DFT results

trigonal Ca2MgS3 [P-3m1], antimony replacing magnesium, 1 in 4 by r²SCAN+D3(BJ) (remark: doubtful: it includes the strain energy of another functional's geometry) -> substitution energy 4.86 eV
hexagonal Sc5Ge3 [P63/mcm], molybdenum replacing scandium (8-fold site), 1 in 20 by SOGGA11 -> substitution energy 1.55 eV